Calculated properties

Na₂SiMoN₄ in I4̄, in the unit cell of Na₂GeMoN₄ by DFT-r2SCAN => electron effective mass m* 1.63 mₑ
Sr2TeBr2 in R-3m by MACE-MPA-0+D3(BJ) (machine-learned potential) => lowest zone-center optical phonon frequency (negative if imaginary) 54.05 cm⁻¹